Calculated properties

According to DFT-r2SCAN, the Y-Pd-Zn compound Y3Pd2Zn3 (P-62m, No. 189) has a mean Bader basin volume V_Bader of Y of 16.1 Å3, a mean Bader basin volume V_Bader of Pd of 25.3 Å3 and a mean Bader basin volume V_Bader of Zn of 22.9 Å3.
At the DFT-r2SCAN level, the Co-Ga compound Co4Ga (I4/m, No. 87) shows a mean Bader basin volume V_Bader of Co of 11.3 Å3 and a mean Bader basin volume V_Bader of Ga of 11.8 Å3.
At the DFT-r2SCAN level, the neodymium zinc germanide Nd2Zn6Ge3 (P-62m, No. 189) shows a mean Bader basin volume V_Bader of Nd of 20.6 Å3, a mean Bader basin volume V_Bader of Zn of 15.9 Å3 and a mean Bader basin volume V_Bader of Ge of 22.5 Å3.
At the DFT-r2SCAN level, the Ag-Sn compound Ag3Sn (Imm2, No. 44) shows a mean Bader basin volume V_Bader of Ag of 18.4 Å3 and a mean Bader basin volume V_Bader of Sn of 20.7 Å3.
According to DFT-r2SCAN, NbTi3C2As2 (P3m1, No. 156) has a mean Bader basin volume V_Bader of Ti of 9.0 Å3, a mean Bader basin volume V_Bader of Nb of 12.5 Å3, a mean Bader basin volume V_Bader of C of 13.4 Å3 and a mean Bader basin volume V_Bader of As of 20.9 Å3.
According to DFT-r2SCAN, Ca2Ni6SiP (R-3m) has a mean Bader basin volume V_Bader of Ca of 13.9 Å3, a mean Bader basin volume V_Bader of Ni of 15.4 Å3, a mean Bader basin volume V_Bader of Si of 15.7 Å3 and a mean Bader basin volume V_Bader of P of 16.5 Å3.
According to DFT-r2SCAN, RaAg2SiS4 (I222) has a mean Bader basin volume V_Bader of Ag of 22.0 Å3, a mean Bader basin volume V_Bader of Ra of 30.0 Å3, a mean Bader basin volume V_Bader of Si of 5.8 Å3 and a mean Bader basin volume V_Bader of S of 28.4 Å3.
According to r2SCAN+U, the strontium vanadium molybdenum oxide Sr2VMoO6 (Cmme, No. 67) has a mean Bader basin volume V_Bader of Sr of 15.6 Å3, a mean Bader basin volume V_Bader of V of 6.8 Å3, a mean Bader basin volume V_Bader of Mo of 9.9 Å3 and a mean Bader basin volume V_Bader of O of 12.3 Å3.
According to DFT-r2SCAN, the calcium copper germanide Ca3CuGe3 (C2/m, No. 12) has a mean Bader basin volume V_Bader of Ca of 14.6 Å3, a mean Bader basin volume V_Bader of Cu of 19.0 Å3 and a mean Bader basin volume V_Bader of Ge of 30.9 Å3.
According to r2SCAN+U, the barium strontium molybdenum oxide Ba3Sr5Mo8O24 (P222, No. 16) has a mean Bader basin volume V_Bader of Ba of 21.0 Å3, a mean Bader basin volume V_Bader of Sr of 16.3 Å3, a mean Bader basin volume V_Bader of Mo of 10.2 Å3 and a mean Bader basin volume V_Bader of O of 12.6 Å3.
According to r2SCAN+rVV10, BiSrBaAt (R3m, No. 160) has a mean Bader basin volume V_Bader of Ba of 31.6 Å3, a mean Bader basin volume V_Bader of Sr of 22.9 Å3, a mean Bader basin volume V_Bader of Bi of 61.7 Å3 and a mean Bader basin volume V_Bader of At of 62.0 Å3.
According to DFT-r2SCAN, the Y-Zr-Au compound YZrAu2 (Amm2, No. 38) has a mean Bader basin volume V_Bader of Y of 14.9 Å3, a mean Bader basin volume V_Bader of Zr of 15.8 Å3 and a mean Bader basin volume V_Bader of Au of 28.6 Å3.
At the r2SCAN+U level, the barium chromium tin oxide Ba3CrSn2O9 (C2/m, No. 12) shows a mean Bader basin volume V_Bader of Ba of 20.9 Å3, a mean Bader basin volume V_Bader of Cr of 7.0 Å3, a mean Bader basin volume V_Bader of Sn of 9.5 Å3 and a mean Bader basin volume V_Bader of O of 12.5 Å3.
At the DFT-r2SCAN level, TaTiCAs (P-3m1, No. 164) shows a mean Bader basin volume V_Bader of Ti of 9.2 Å3, a mean Bader basin volume V_Bader of Ta of 12.2 Å3, a mean Bader basin volume V_Bader of C of 13.0 Å3 and a mean Bader basin volume V_Bader of As of 20.6 Å3.
According to DFT-r2SCAN, the Ca-Rh-Cu compound Ca8Rh2Cu (Cm, No. 8) has a mean Bader basin volume V_Bader of Ca of 20.1 Å3, a mean Bader basin volume V_Bader of Rh of 59.1 Å3 and a mean Bader basin volume V_Bader of Cu of 50.7 Å3.
According to DFT-r2SCAN, the Fe-Rh compound FeRh5 (Cmmm, No. 65) has a mean Bader basin volume V_Bader of Fe of 9.9 Å3 and a mean Bader basin volume V_Bader of Rh of 14.3 Å3.
At the DFT-r2SCAN level, the Mg-Ag-Al compound Mg3Ag4Al2 (C2/m, No. 12) shows a mean Bader basin volume V_Bader of Mg of 6.3 Å3, a mean Bader basin volume V_Bader of Ag of 27.9 Å3 and a mean Bader basin volume V_Bader of Al of 15.3 Å3.
According to DFT-r2SCAN, the Sc-Mg-Fe compound Sc5Mg2Fe2 (Cmce, No. 64) has a mean Bader basin volume V_Bader of Sc of 15.4 Å3, a mean Bader basin volume V_Bader of Mg of 31.6 Å3 and a mean Bader basin volume V_Bader of Fe of 27.6 Å3.
At the DFT-r2SCAN level, the titanium phosphide Ti2P (Pnma, No. 62) shows a mean Bader basin volume V_Bader of Ti of 11.5 Å3 and a mean Bader basin volume V_Bader of P of 21.1 Å3.
According to DFT-r2SCAN, CaPtGa3 (Cmcm) has a mean Bader basin volume V_Bader of Ca of 14.0 Å3, a mean Bader basin volume V_Bader of Pt of 26.8 Å3 and a mean Bader basin volume V_Bader of Ga of 18.1 Å3.
According to DFT-r2SCAN, the La-Pt-Cu compound LaPtCu (P-6m2, No. 187) has a mean Bader basin volume V_Bader of La of 21.3 Å3, a mean Bader basin volume V_Bader of Pt of 26.6 Å3 and a mean Bader basin volume V_Bader of Cu of 16.9 Å3.
At the DFT-r2SCAN level, the Sc-Ag-Ga compound Sc6AgGa5 (Cmmm, No. 65) shows a mean Bader basin volume V_Bader of Sc of 12.2 Å3, a mean Bader basin volume V_Bader of Ag of 24.9 Å3 and a mean Bader basin volume V_Bader of Ga of 25.8 Å3.
According to r2SCAN+rVV10, Hg3SiS2F6 (P-3m1, No. 164) has a mean Bader basin volume V_Bader of Hg of 24.9 Å3, a mean Bader basin volume V_Bader of Si of 2.3 Å3, a mean Bader basin volume V_Bader of S of 23.0 Å3 and a mean Bader basin volume V_Bader of F of 13.4 Å3.
At the DFT-r2SCAN level, Ca2ScPd3 (P4/mmm) shows a mean Bader basin volume V_Bader of Ca of 13.6 Å3, a mean Bader basin volume V_Bader of Sc of 10.9 Å3 and a mean Bader basin volume V_Bader of Pd of 27.9 Å3.